{"formula": "bare Ir(111)", "case": "surface Ir atom (bonded to 9 Ir, and to C of the adsorbate; 0.2 Å above the adsorbate-free surface's top heavy atom) beside reacted Co(CO)3(NO) (split into C2CoNO3 (on Ir) and CO (on Ir)), coverage 0.98 per nm²", "xc": "RPBE ΔSCF on r2SCAN+rVV10 geometries", "remark": "its lab check passed, but had no case like this; other products may be lower", "Ir 4f7/2 binding energy (referenced to the Fermi level, calibrated to one measured line) [eV]": 61.10, "Ir 4f7/2 CLS relative to the substrate component [eV]": 0.29}